Simulation summary

At the RPBE//rev-vdW-DF2 level, cyclo[CCHCHCHCH] adsorbed on Si-terminated C49-TiSi2(021) (axes a < c < b) (remark: the same calculation in rev-vdW-DF2 missed its lab check) shows a formation energy (against CH4(g) and H2(g)) of 7.26 eV. At the rev-vdW-DF2 level, CH₂N on Ni/Si-terminated NiSi(111) shows a net Bader charge on the adsorbate of -1.93 e, a work function change on adsorption (one adsorbate per 1.16 nm²) of -0.19 eV and a highest harmonic wavenumber of the adsorbate of 3003 cm-1. At the transition-state theory on r2SCAN+rVV10 level, the reaction NH2* + benzotriazole → C6H4N3* + NH3 on non-crystalline Si₃N₄ with 4.3 surface NH₂ and 4.3 surface NH per square nanometer (cell footprint 1.16 nm², gas pressure set to 10 Pa) (remark: this method missed its lab check on sticking probabilities; its edge-sharing tetrahedra may be unusually reactive; one patch of a glass that a learned potential made; the saddle may be that of another motion; the slab has a lower form) shows a Arrhenius activation energy of the reaction from the adsorbed state (250 °C) of 1.18 eV, a log10 of the prefactor of the reaction from the adsorbed state in s⁻¹ (250 °C) of 12.9, a log10 of the rate constant of the reaction from the adsorbed state in s⁻¹ (250 °C) of 1.5, a log10 of the reverse rate constant in s⁻¹ (250 °C) of 4.1 and a log10 of the reaction probability per collision (250 °C) of -6.2. At the DFT-r2SCAN level, sigma-9 (114)[11̄0] symmetric tilt grain boundary in bcc Mo containing Ti (solute swapped for a Mo atom 2.6 Å from the plane of the boundary, one per 0.84 nm² of boundary area) (remark: this method missed its lab check) shows a segregation energy from a substitutional site in bulk Mo (negative if bound) of 0.10 eV. At the RPBE at r2SCAN's lattice level, the Si_Hf–F_O center in HfO₄Si (space group I4₁/amd) (C1-symmetric defect with net charge -1) shows a bond length F-Si (at the defect) of 1.626 Å. According to rev-vdW-DF2, a single Cl adatom on monolayer WSe2 (remark: not checked against measurements) has an adsorption energy from the free atom (negative if bound) of -1.120 eV. According to LAK with a full core hole on r2SCAN geometries, an O atom (neighbours In at 2.14 Å (which has 5 O), In at 2.18 Å (6 O), In at 2.29 Å (4 O), In at 2.34 Å (6 O); 2.76 Å from the defect) at an O vacancy (charge 0; the missing O was bonded to 3 In; nearest metals In at 1.7 Å, In at 2.0 Å, In at 2.1 Å, In at 3.7 Å and In at 3.7 Å) in amorphous oxide of In and Ga in the atomic ratio 3:1 (remark: such values missed their lab check; a learned potential made the glass; the structure isn't a minimum in HSE06; it may ionize in a larger cell) has a shift of the onset of the O K-edge absorption (relative to the same atom without the defect) of -0.09 eV and a shift of the centroid of the O K-edge absorption (relative to the same atom without the defect) of -0.07 eV. At the DFT-PBEsol level, 5-atom silver cluster on the (111) surface of copper (most favorable adsorption geometry found, cluster unreacted with the surface) (remark: the same calculation in r2SCAN+rVV10 missed its lab check) shows a binding energy per atom against isolated adatoms (positive if bound) of 0.20 eV, an energy to detach one atom as an isolated adatom of 0.37 eV, an energy per atom relative to the bulk metal of 0.26 eV, a binding energy per atom against free atoms (positive if bound) of 2.83 eV and an energy to split into adsorbed clusters of 3 and 2 atoms of 0.56 eV. According to DFT-PBEsol, a single Rh adatom on uncoated InAs(110) (remark: the same calculation in r2SCAN+rVV10 missed its lab check on barriers; the adatom is metastable, as it's lower once it enters or rearranges the surface; it lies within the top layers, so is no ordinary adatom) has a hopping diffusion barrier in the easiest direction of 0.672 eV and a hopping diffusion barrier in the second easiest direction of 1.851 eV. According to transition-state theory on r2SCAN+rVV10, the reaction Si-C + H2O → Si-OH + H-C of one molecule with one Si-C bond in amorphous SiBCN (hydrogen content 8 at.%, cell composition Si₂₈B₂₄N₅₄C₈H₁₀) (for one 1.93 Å Si–C bond selected for low transition-state energy, attacked Si coordinated by 3 N and 1 C, leaving C by 2 B and 2 Si, at 95°, 112° and 129° to the breaking bond) (remark: not checked against measurements; the glass is a bond-switching model; other bonds change too; this glass's gap and easiest reactions may be those of defects; a higher saddle may lie on the way; no tunnelling or back reaction) has a log10 of the rate constant in s⁻¹ (once the molecule is beside the bond, 400 °C) of 9.7, a log10 of the rate per bond in s⁻¹ (in equilibrium with the gas at 1 bar, 400 °C) of 6.0, a log10 of the rate constant in s⁻¹ (once the molecule is beside the bond, 900 °C) of 10.9 and a log10 of the rate per bond in s⁻¹ (in equilibrium with the gas at 1 bar, 900 °C) of 5.2. At the HSE06+D3(BJ)//r2SCAN+rVV10 level, a 6-atom copper cluster on the α-cristobalite SiO₂(101) surface functionalized with 4.9 Si-CH₃ groups/nm² (without surface reaction) (remark: the same calculation in r2SCAN+rVV10 missed its lab check; a lower flat form between the capping groups may have been missed) shows an energy of the heaped or upright form less the flat-lying form of -0.25 eV. At the PBEsol + Boltzmann transport with a constant mean free path level, CuY (space group Pm3̄m) (at the r2SCAN equilibrium geometry) (remark: the same calculation in r2SCAN missed its lab check) shows an apparent carrier density from the size of the mean Hall coefficient at 295 K of 4.53 ×10²² cm⁻³ and a Hall mobility at 295 K per nm of mean free path of 1.20 cm²/(V s).